DFT results

Calculations on Au1 La1 Sn1 (No. 186) ((0001) biaxial strain, ε = -2%) with PET-OMat-S (machine-learned potential) yield a volume per atom of 26.1 Å³ per atom.

With HSE06, we obtain for Ag1 Fr2 I6 Mo1 (No. 225) a volume per atom of 41.1 Å³ per atom.

With LDA, we obtain for CaAg3Ga2 (Cmmm) a volume per atom of 18.2 Å³ per atom.

Calculations on TiRu2PtAl2 (Cmmm) with r2SCAN+rVV10 yield a volume per atom of 13.8 Å³ per atom.